[AM05] TaNi [P4/mmm]: atomic volume = 14 Å³/atom
[HSE] tetragonal Ag4BC [P4/mmm, no. 123]: minimum optical phonon frequency ω_min at the Γ point (imaginary modes negative) = -36.27 1/cm
[PET-OMat-S (machine-learned potential)] LiCuTe [F-43m] (remark: without LO-TO splitting): highest phonon wavenumber at q = 0 (without LO–TO splitting) = 295 1/cm
[r²SCAN] trigonal GaCsAsH [P3m1, no. 156] (remark: doubtful: two programs disagree under PBEsol): hole conductivity effective mass (directional harmonic mean) = 0.228 m_0
[GGA-PBEsol] Ti4AuInC2 [P-6m2] (remark: doubtful: the average over energy may be far from the value at the Fermi level itself, and can even change the other way): density of states N(E) averaged over approximately E_F ± 0.2 eV = 0.677 states/eV per atom
[GGA-PBEsol] YNbO4 [Cmc21]: VRH shear modulus G = 66.27 GPa, modulus of elasticity (Hill average) = 164.3 GPa, VRH Poisson's ratio = 0.240, v_L (polycrystal) = 6.077 km/s, transverse sound velocity v_t of the polycrystalline aggregate = 3.556 km/s
[GGA-PBEsol] tetragonal Al2MgSe4 [I-42m, no. 121]: minimum optical phonon frequency ω_min at the Γ point (imaginary modes negative) = 85.38 1/cm, average electronic part of the relative permittivity = 5.754, polarization-averaged long-wavelength refractive index = 2.399, extraordinary minus ordinary refractive index = -0.086
[BEEF-vdW] cubic Co3ScB [Pm-3m, no. 221] (remark: without LO-TO splitting): highest phonon wavenumber at q = 0 (without LO–TO splitting) = 670 1/cm
[r²SCAN] tetragonal FeIr2Zr [P4/mmm, no. 123] (remark: doubtful: it relaxed to a cell whose proportions differ from the given one's by over 8%): atomic volume = 15 Å³/atom
[HSE] rhombohedral HgMgO2 [R-3m, no. 166]: computed band gap = 3.2 eV
[GGA-PBEsol] rhombohedral AlZnAsS [R3m, no. 160], under biaxial strain of +3% in the (10-10) plane, other dimensions fixed: total energy per atom referenced to zero strain = 19.34 meV/atom, mean in-plane stress σ_∥ (positive = tensile) = 4.602 GPa
[rev-vdW-DF2] double perovskite TaInBa2O6: computed band gap = 4.3 eV
[GGA-PBEsol] rhombohedral ScAcF6 [R-3m, no. 166], P = 8 GPa: static k value = 16
[LDA] monoclinic ZnHgBe2Se4 [Cm, no. 8], sheared by +5.4% between the [100] and [010] axes: computed band gap = 0.9 eV
[HSE] orthorhombic Al5MoTi2 [Pmmm, no. 47]: density of states N(E) averaged over approximately E_F ± 0.2 eV = 0.335 states/eV per atom
[LDA] trigonal AlIn5P6 [P3m1, no. 156]: atomic volume = 24 Å³/atom
[LDA] hexagonal WC [P-6m2, no. 187] (remark: without LO-TO splitting): highest phonon wavenumber at q = 0 (without LO–TO splitting) = 632 1/cm
[r2SCAN+D3(BJ)-ATM] Ca2MgTeO6 [C2/m] (remark: doubtful): hole conductivity effective mass (directional harmonic mean) = 1.786 m_0
[AM05] tetragonal V3NbPt4 [I4/mmm, no. 139]: density of states N(E) averaged over approximately E_F ± 0.2 eV = 0.697 states/eV per atom
[optB86b-vdW] Lu3BiSb2O6 [C2/m] (remark: doubtful: the k-mesh, or the interpolation on it, may be too coarse): density of states N(E) averaged over approximately E_F ± 0.4 eV = 0.180 states/eV per atom
[GGA-PBEsol] trigonal Al3In3P2Sb4 [P3m1, no. 156], P = 6 GPa (remark: without LO-TO splitting): highest phonon wavenumber at q = 0 (without LO–TO splitting) = 454 1/cm
[LDA] monoclinic SnHgAu2SeTe3 [Cm, no. 8]: computed band gap = 0.0 eV
[GGA-PBEsol] monoclinic HfLi2Sr2Se5 [C2/m, no. 12], biaxially strained by -0.5% in the (001) plane (remark: without LO-TO splitting): highest phonon wavenumber at q = 0 (without LO–TO splitting) = 422 1/cm
[PET-OMat-S+D3(BJ) (machine-learned potential)] CuAgB2S4 [I-4], +2.4% biaxial strain in the (100) plane, other dimensions held (remark: without LO-TO splitting): highest phonon wavenumber at q = 0 (without LO–TO splitting) = 626 1/cm